Computed values

At the PBEsol+D3(BJ) level, a Sb dopant on a Mg site in trigonal MgCdSSe [P3m1, No. 156] (1 out of 9) (remark: doubtful: it includes the strain energy of another functional's geometry) shows a ΔE_sub of 4.22 eV. According to PBE, a Ga dopant on a Si site (site 2 of 2) in orthorhombic GeSi3O8 [Cmmm, No. 65] (1 out of 6) has a ΔE_sub of 4.31 eV. At the PBE+D3(BJ) level, a Bi dopant on a W site in trigonal WMoS2Te2 [P3m1, No. 156] (1 out of 4) shows a ΔE_sub of 3.83 eV. According to r2SCAN, a Br dopant on a S site (next to 3 Mg and 1 Zn) in rhombohedral Mg2CdZnS4 [R3m, No. 160] (1 out of 16) (remark: doubtful) has a ΔE_sub of 1.95 eV. At the PBEsol+D3 level, a Br dopant on a Te site in rhombohedral Sb2Se2Te [R3m, No. 160] (+2% (0001) epitaxial strain, dopant fraction 1/7) (remark: doubtful: it includes the strain energy of another functional's geometry) shows a ΔE_sub of -0.28 eV. According to LAK, La substituting for Sr (12-fold site) in Ruddlesden–Popper Sr3Ti2O7 [I4/mmm] (1 in 6) (remark: doubtful: it includes the strain energy of another functional's geometry) has a ΔE_sub of -0.59 eV. According to r2SCAN, a N dopant on a C site (next to 3 Si and 1 Sn) in trigonal GeSi2C2Sn [P3m1, No. 156] (1 out of 8) (remark: doubtful) has a ΔE_sub of -0.63 eV. According to PET-OMat-S (machine-learned potential), a Ga dopant on a Zn site in hexagonal zinc indium sulfide [P6_3mc, No. 186] (1 out of 6) (remark: doubtful: it includes the strain energy of another functional's geometry) has a ΔE_sub of -0.44 eV. At the PET-OMat-S (machine-learned potential) level, In substituting for Bi (site 1 of 3) in BiTe [P-3m1] (1 in 18) (remark: doubtful: it includes the strain energy of another functional's geometry) shows a ΔE_sub of -0.15 eV. According to SevenNet-l3i5+D3(BJ) (machine-learned potential), Hg substituting for Al (site 1 of 2) in In5Al2P7 [Cm] (1 in 6) has a ΔE_sub of 1.50 eV. According to LDA, a Te dopant on an I site (site 2 of 2) in β-bismuth monoiodide (1 out of 12) (remark: doubtful: it includes the strain energy of another functional's geometry) has a ΔE_sub of 1.21 eV. At the rev-vdW-DF2 level, a P dopant on a S site in CdI2-type hafnium disulfide (1 out of 18) shows a ΔE_sub of 2.74 eV.